{"compound": "near-interface C dangling bond (three C–Si back bonds) in model 4 of polar-face 4H-SiC/SiO2 after H addition", "system": "0.9 Å from the SiO2/4H-SiC(000-1) C-face interface (interface 2), on the 4H-SiC side", "method": "HSE", "remark": "one site in one model; a lower structure may be missing; this method missed its lab check", "binding energy (positive if bound) relative to interstitial H 7.2 Å into the 4H-SiC (Fermi level at the VBM of 4H-SiC) [eV]": 2.84, "binding energy (positive if bound) relative to interstitial H 7.2 Å into the 4H-SiC (Fermi level at mid-gap of 4H-SiC) [eV]": 4.38, "binding energy (positive if bound) relative to interstitial H 7.2 Å into the 4H-SiC (Fermi level at the CBM of 4H-SiC) [eV]": 1.66}